First-principles data

* KBiPb (Imma): DFT-LDA (remark: doubtful: it includes the strain energy of another functional's geometry) energy of mixing from KBi2 and KPb2 in the Fd-3m structure 2.767 meV/atom